At the DFT-r2SCAN level, the (100) LiLa₄CuO₈ surface in Cmmm, No. 65 shows a surface energy of 1.13 J/m².

According to DFT-r2SCAN, the (110) Fe₆Ga₂B surface in Fm-3m, No. 225 has a surface energy of 2.04 J/m².

At the DFT-r2SCAN level, the (110) Mn₂FeAl surface in Imm2, No. 44 shows a surface energy of 2.16 J/m².

According to DFT-r2SCAN, the (151) Mn₂B₃ surface in Cmcm, No. 63 has a surface energy of 2.05 J/m².

At the DFT-r2SCAN level, the (310) CuSc₅S₈ surface in F-43m, No. 216 shows a surface energy of 0.66 J/m².

At the r2SCAN+rVV10 level, the (101) surface of CuAlTeSe in I212121 shows a surface energy of 0.57 J/m².

At the r2SCAN+rVV10 level, the (100) Rb₂Pb₂S₃ surface in I2₁3, No. 199 shows a surface energy of 0.40 J/m².

According to DFT-r2SCAN, the (11-1) surface of Li3Zn2SbO6 in C2/m has a surface energy of 0.90 J/m².